{"formula": "monoclinic Tl2Mn3O8", "sg": "C2/m", "xc": "r2SCAN+U", "formation enthalpy [eV per atom]": -1.51}
{"formula": "orthorhombic SrPdIn3", "sg": "Pnma", "xc": "r²SCAN", "formation enthalpy [eV per atom]": -0.59}
{"formula": "orthorhombic ErReB4", "sg": "Pbam", "xc": "r²SCAN", "C44 [GPa]": 199, "C55 [GPa]": 203, "C66 [GPa]": 231}
{"formula": "tetragonal Sr3Sc2O5Br2", "sg": "I4/mmm", "xc": "r2SCAN+rVV10", "bulk modulus B0 [GPa]": 65}
{"formula": "monoclinic LiTlFe2Br8", "sg": "C2/m", "xc": "HSE", "computed Eg^dir [eV]": 2.79, "computed band gap with SOC [eV]": 2.65}
{"formula": "cubic LiScNiGe", "sg": "F-43m", "xc": "r²SCAN", "Sc 3d electron count per atom (filled states)": 2.1, "VBM-referenced center of mass of the occupied Sc 3d partial DOS [eV]": -2.01, "Ni 3d electron count per atom (filled states)": 8.9, "VBM-referenced center of mass of the occupied Ni 3d partial DOS [eV]": -1.98, "Ge 4s electron count per atom (filled states)": 1.4, "VBM-referenced center of mass of the occupied Ge 4s partial DOS [eV]": -9.18}
{"formula": "orthorhombic La3Mg4Pt4", "sg": "Immm", "xc": "r²SCAN", "interband part of Im ε(ω) at a photon energy of 0.5 eV": 83, "interband part of Im ε(ω) at a photon energy of 0.75 eV": 60, "interband part of Im ε(ω) at a photon energy of 1 eV": 38, "interband part of Im ε(ω) at a photon energy of 1.25 eV": 31, "interband part of Im ε(ω) at a photon energy of 1.5 eV": 24, "interband part of Im ε(ω) at a photon energy of 2 eV": 14}
{"formula": "orthorhombic Mo2B3", "sg": "Cmcm", "xc": "r²SCAN", "CIELAB lightness": 84, "CIELAB red-green coordinate a*": 0.00, "CIE b*": 7, "chroma C*": 7}
{"formula": "triclinic C12H15ClN2OS", "sg": "P-1", "xc": "r2SCAN+rVV10", "effective hole mass along a direction tilted 6° from the normal to the b–c plane [m_e]": 17}
{"formula": "tetragonal La2Hf2O5S2", "sg": "I4/mmm", "xc": "r²SCAN", "O 2p electron count per atom (filled states)": 4.9, "VBM-referenced center of mass of the occupied O 2p partial DOS [eV]": -3.25, "S 3p electron count per atom (filled states)": 4.7, "VBM-referenced center of mass of the occupied S 3p partial DOS [eV]": -1.31}
{"formula": "Li3TaS4", "sg": "P-43m", "xc": "r2SCAN+rVV10", "distance to the convex hull [meV per atom]": 101, "cohesive energy (E_coh) [eV per atom]": 4.48, "ρ [g/cm^3]": 2.54, "heat of formation with spin-orbit effects included [eV per atom]": -1.290}
{"formula": "monoclinic Sc3Sb2O2", "sg": "C2/m", "xc": "r²SCAN", "zz component of the Sb electric-field-gradient tensor in its principal axis system [×10²¹ V/m²]": 27.3, "electric field gradient asymmetry η at the antimony nucleus": 0.48, "modulus of the antimony nuclear quadrupole coupling e²Qq/h [MHz]": 358, "highest NQR transition frequency for Sb [MHz]": 103, "zz component of the O electric-field-gradient tensor in its principal axis system [×10²¹ V/m²]": -1.01, "electric field gradient asymmetry η at the oxygen nucleus": 0.67}
{"formula": "orthorhombic Ba4Y2Cu6O13", "sg": "Fmmm", "xc": "r²SCAN", "electron band mass [m_e]": 1.00}
{"formula": "Ti4Mo2Al3", "sg": "C2/m", "xc": "r²SCAN", "C44 [GPa]": 90.4, "C55 [GPa]": 69.0, "C66 [GPa]": 73.8, "C15 [GPa]": -20.4, "C25 [GPa]": 3.3, "C35 [GPa]": 21.8}
{"formula": "rhombohedral CuTe3", "sg": "R-3m", "xc": "r2SCAN+rVV10", "real relative permittivity (n² − k²) at 633 nm": -33, "imaginary part of the relative permittivity at 633 nm": 14}
{"formula": "tetragonal MoPd6Cu", "sg": "P4/mmm", "xc": "r²SCAN", "interband part of Im ε(ω) at a photon energy of 3 eV": 16, "interband part of Im ε(ω) at a photon energy of 5 eV": 5.8}